{"formula": "Cr3Si-type Nb3Al", "case": "Ir substitutional on Al (Ir_Al), 1 in 8", "xc": "r²SCAN+SOC", "DOS within ~0.4 eV of EF [states/eV per atom]": 1.069}
{"formula": "lanthanum cobalt phosphide (LaCo5P3)", "sg": "Cmcm, No. 63", "xc": "optPBE-vdW", "DOS within ~0.4 eV of EF [states/eV per atom]": 0.793}
{"formula": "intermetallic MoCr4", "sg": "I4/m, No. 87", "case": "neutral Cr-site vacancy (V_Cr), 25-atom cell", "xc": "DFT (PBEsol)", "remark": "doubtful: the average over energy may be far from the value at the Fermi level itself, and can even change the other way", "DOS within ~0.4 eV of EF [states/eV per atom]": 0.807}
{"formula": "Y8O3N", "sg": "C222, No. 21", "xc": "DFT (LDA)", "DOS within ~0.4 eV of EF [states/eV per atom]": 0.733}
{"formula": "PtSeTe", "sg": "C2/m, No. 12", "case": "Br substitutional on Te (Br_Te), 1 in 12", "xc": "DFT (PBEsol)", "DOS within ~0.4 eV of EF [states/eV per atom]": 0.373}
{"formula": "δ-Cr", "case": "substitutional Al atom (Al_Cr) (12-fold site), 1 in 32", "xc": "DFT (PBEsol)", "DOS within ~0.4 eV of EF [states/eV per atom]": 0.888}
{"formula": "G-phase MnAl12", "case": "Pb substitutional on Al (Pb_Al), 1 in 24", "xc": "HISS", "DOS within ~0.4 eV of EF [states/eV per atom]": 0.226}
{"formula": "Pd2AsSe", "sg": "P2_1/c, No. 14", "case": "neutral native Se interstitial (Se_i), 32-atom cell", "xc": "DFT (PBEsol)", "DOS within ~0.4 eV of EF [states/eV per atom]": 0.472}
{"formula": "yttrium copper gallium germanide (Y2Cu3GaGe4)", "sg": "C222, No. 21", "case": "Ag substitutional on Cu (Ag_Cu) (4-fold site), 1 in 9", "xc": "DFT (r2SCAN)", "DOS within ~0.4 eV of EF [states/eV per atom]": 0.207}
{"formula": "GeSiCSn", "sg": "Pmm2", "case": "B substituting for C (next to 4 Sn), 1 in 8", "xc": "vdW-DF2", "DOS within ~0.4 eV of EF [states/eV per atom]": 0.116}
{"formula": "intermetallic TiV5W2", "sg": "I4/mmm, No. 139", "case": "Zr substitutional on Ti (Zr_Ti), 1 in 4", "xc": "DFT (r2SCAN)", "DOS within ~0.4 eV of EF [states/eV per atom]": 1.343}
{"formula": "niobium molybdenum selenide (NbMo2Se6)", "sg": "Cm, No. 8", "xc": "r²SCAN+D3(BJ)", "DOS within ~0.4 eV of EF [states/eV per atom]": 0.378}
{"formula": "titanium telluride (Ti5Te4)", "sg": "I4/m, No. 87", "xc": "rMS-RPBEl", "DOS within ~0.4 eV of EF [states/eV per atom]": 0.770}
{"formula": "intermetallic PtPd", "sg": "P-6m2, No. 187", "case": "neutral Pd on the Pt site (Pd_Pt), 36-atom cell", "xc": "hybrid DFT (HSE06)", "DOS within ~0.4 eV of EF [states/eV per atom]": 1.223}
{"formula": "rock-salt ScS", "sg": "Fm-3m", "xc": "TM", "DOS within ~0.4 eV of EF [states/eV per atom]": 0.515}
{"formula": "intermetallic NbPt8", "sg": "I4/mmm, No. 139", "case": "neutral O interstitial (O_i), 27-atom cell", "xc": "AM05", "DOS within ~0.4 eV of EF [states/eV per atom]": 0.787}
{"formula": "CsSnSb", "sg": "C2/m", "case": "neutral Sb vacancy, 36-atom cell", "xc": "hybrid DFT (HSE06)", "DOS within ~0.4 eV of EF [states/eV per atom]": 0.141}
{"formula": "YSc2Hf3Ir6", "sg": "Immm", "xc": "hybrid DFT (HSE06)", "DOS within ~0.4 eV of EF [states/eV per atom]": 0.345, "mixing energy relative to ScHfIr2 and YHfIr2 in the I4/mmm structure [meV per atom]": 3.886}
{"formula": "intermetallic TaNb2WCo12", "sg": "P3m1, No. 156", "case": "vanadium substitutional on Nb (site 1 of 2), 1 in 6", "xc": "DFT (PBEsol)", "DOS within ~0.4 eV of EF [states/eV per atom]": 0.987}
{"formula": "intermetallic LiCu4Zn4", "sg": "I4/mmm, No. 139", "xc": "hybrid DFT (HSE06)", "DOS within ~0.4 eV of EF [states/eV per atom]": 0.227}
{"formula": "VSnS2Se2", "sg": "Cm", "case": "Sb substituting for Se (next to 1 Sn and 2 V), 1 in 12", "xc": "DFT (r2SCAN)", "DOS within ~0.4 eV of EF [states/eV per atom]": 0.346, "spin polarization around the Fermi energy [%]": 60.12, "net spin magnetization integrated over the cell [Bohr magnetons]": 8.923, "largest local spin magnetic moment μ_spin [Bohr magnetons]": 1.675}
{"formula": "La3Pt2", "sg": "R-3", "case": "neutral Pt-on-La antisite (14-fold site), 30-atom cell", "xc": "r²SCAN+SOC", "DOS within ~0.4 eV of EF [states/eV per atom]": 0.819}
{"formula": "intermetallic Fe3Ir13", "sg": "Amm2, No. 38", "xc": "MVS", "DOS within ~0.4 eV of EF [states/eV per atom]": 0.818, "spin polarization around the Fermi energy [%]": -4.71, "largest local spin magnetic moment μ_spin [Bohr magnetons]": 3.282}
{"formula": "Nb6CP2", "sg": "C2/m, No. 12", "case": "Ta substitutional on Nb (Ta_Nb) (14-fold site), 1 in 18", "xc": "DFT (LDA)", "DOS within ~0.4 eV of EF [states/eV per atom]": 0.462}